According to PBEsol+DMFT, the (100) face of orthorhombic perovskite NaFeF$_3$ (slab thickness = 11.3 Å) has a theoretical band gap of 4.3 eV. According to PBEsol+DMFT, a thin film exposing the (100) face of HfTi$_2$O (thickness t ≈ 9 Å (ordered-cell indices), Mo substitution at the outermost Ti sites) has a theoretical band gap of 0.0 eV. According to HISS, the (100) face of GaAl$_2$AsSb$_2$ (No. 119) (slab thickness = 4.2 Å) has a theoretical band gap of 2.1 eV. According to PBEsol, the (100) surface of AuAg2Sn (I-4m2) (6.5 Å film) has a theoretical band gap of 0.0 eV. At the HSE06 level, a thin film exposing the (110) face of Y$_2$RuCo (≈7 Å thick, Co → Fe substitution at the outermost Co sites) shows a theoretical band gap of 0.0 eV. At the r²SCAN level, Hf$_3$ZrSe$_4$H$_8$ (No. 160) shows a theoretical band gap of 0.8 eV. At the OFR2 level, V3Cu2 (I4/mmm) shows a theoretical band gap of 0.0 eV. According to r²SCAN, a thin film exposing the (100) face of CaMgGa$_2$Al (roughly 11 angstroms thick) has a theoretical band gap of 0.0 eV. At the r²SCAN level, the (001) face of IrCo (No. 62) (slab thickness = 10.3 Å) shows a theoretical band gap of 0.0 eV. According to HISS, Ba$_6$Ru$_2$N$_6$O (No. 148) (remark: doubtful) has a theoretical band gap of 1.2 eV. According to HSE06, the (11-20) surface of Ba2PtGa (R3m) (4.5 Å film) has a theoretical band gap of 0.0 eV. According to HSE12s, a thin film exposing the (100) face of Sc$_5$SiSe$_4$ (approx. thickness: 9 Å, orientation: {310} (parent cubic basis), substitution: S for outermost Se) has a theoretical band gap of 0.0 eV. At the OFR2 level, Ta$_3$TiVC$_5$ (No. 107) shows a theoretical band gap of 0.0 eV. At the PBEsol level, the (010) face of Hf$_2$ZrTiN$_4$ (No. 12) (slab thickness = 7.9 Å) shows a theoretical band gap of 0.0 eV. According to HSE12s, Ba$_2$AgHg$_3$Ga$_6$ (No. 187) has a theoretical band gap of 0.0 eV. At the HSE06 level, the (11$\bar{2}$0) face of ordered Mg$_{0.4}$Cd$_{0.6}$S (No. 166) (slab thickness = 3.8 Å) shows a theoretical band gap of 2.4 eV.